When ordered PbSn2Se1.5Te1.5 [#10] is calculated with PET-MAD-S 1.6 (machine-learned potential), the volume is 30.8 Å^3/atom.

When Ba2FeSnO6 [#123] (-2.25% axial strain in the [001] direction) is calculated with PET-OMat-S (machine-learned potential), the volume is 13.8 Å^3/atom.

When Hf3VCN3 [#107] ((001)-plane biaxial strain: +1%) is calculated with PET-OMat-S (machine-learned potential), the volume is 11.5 Å^3/atom.

When ordered GeSe0.5Te0.5 [#123] (pressure: 1.5 GPa) is calculated with r²SCAN, the volume is 23.9 Å^3/atom.

We ran PET-OMat-S+D3(BJ) (machine-learned potential) on MgCd3Zn2S6 [#156] ((0001)-plane biaxial strain: -2%) and found that its volume is 22.2 Å^3/atom.

When ordered Ta0.5Nb0.5Co2 [#187] ((0001)-plane biaxial strain: +2.4%) is calculated with SevenNet-0 (machine-learned potential), the volume is 13.0 Å^3/atom.

We ran GGA-PBE on ScB2N3 [#8] ((001)-plane biaxial strain: +1.5%) and found that its volume is 9.0 Å^3/atom.

We ran GGA-PBEsol on ordered Zr0.25Ti0.75Si0.75Ge0.25 [#6] and found that its volume is 15.5 Å^3/atom.

When TiMoCoPt [#216] is calculated with EAM (force field) (remark: not the ground state), the volume is 15.0 Å^3/atom.

When stage-1 LiC6 is calculated with rSCAN, the volume is 8.3 Å^3/atom.